Simulation summary

We ran PBEsol on a (11-20) slab of La2Pt3PdSn2 in #156 (11.5 Å film) and found that its DOS within ~0.2 eV of EF is 0.657 states/eV per atom. We ran PBEsol on a (100) slab of Ni6SbTe2 in #107 (5.6 Å film) and found that its DOS within ~0.2 eV of EF is 0.967 states/eV per atom. When TiW3 in Immm is calculated with LDA, the DOS within ~0.2 eV of EF is 0.719 states/eV per atom and the average band velocity magnitude at EF is 4.592 10⁵ m/s. When a (111) slab of Ti3Te in #221 (11.8 Å film) is calculated with PBEsol, the DOS within ~0.2 eV of EF is 1.079 states/eV per atom. We ran r2SCAN on a (010) slab of FeN2 (iron pernitride) in #58 (9.1 Å film) and found that its DOS within ~0.2 eV of EF is 0.269 states/eV per atom, its spin polarization near the Fermi level is -17.78 % and its largest atomic spin magnetic moment is 2.273 Bohr magnetons. When the (110) surface of Zr2Ag3 in I4/mmm (4.7 Å film) is calculated with LDA, the DOS within ~0.2 eV of EF is 0.861 states/eV per atom. When a (010) slab of Ti2V2C3 in #12 (7.5 Å film) is calculated with PBEsol, the DOS within ~0.2 eV of EF is 0.557 states/eV per atom. When a (001) slab of LuVO3 perovskite (7.7 Å film) is calculated with rMS-RPBEl, the DOS within ~0.2 eV of EF is 0.253 states/eV per atom, the spin polarization near the Fermi level is 100 % and the largest atomic spin magnetic moment is 1.864 Bohr magnetons. When Pd3Ag in P63/mmc is calculated with SOGGA, the DOS within ~0.2 eV of EF is 1.175 states/eV per atom. When a (100) slab of Mg3Pt7 in #12 (13.9 Å film) is calculated with TASK, the DOS within ~0.2 eV of EF is 0.536 states/eV per atom. When a (100) slab of CoCuAl in #11 (11.5 Å film) is calculated with r2SCAN+rVV10, the DOS within ~0.2 eV of EF is 0.454 states/eV per atom, the spin polarization near the Fermi level is -32.61 % and the largest atomic spin magnetic moment is 1.810 Bohr magnetons. When ScNbB3 in Cmcm is calculated with r2SCAN, the DOS within ~0.2 eV of EF is 0.279 states/eV per atom. We ran SG4 on PtCu4 in #139 and found that its DOS within ~0.2 eV of EF is 0.334 states/eV per atom. When a (110)-oriented film of MoPtPd (about 11 Å thick (on the ordered crystal's own axes), with Au for the outermost Pd) is calculated with r2SCAN, the DOS within ~0.2 eV of EF is 0.647 states/eV per atom. When a (11-20) slab of ZrNbRuC in #187 (7.8 Å film) is calculated with EV93, the DOS within ~0.2 eV of EF is 0.554 states/eV per atom. We ran HISS on the (10-10) surface of Mo2GaC MAX phase in P63/mmc (5.3 Å film) and found that its DOS within ~0.2 eV of EF is 0.536 states/eV per atom.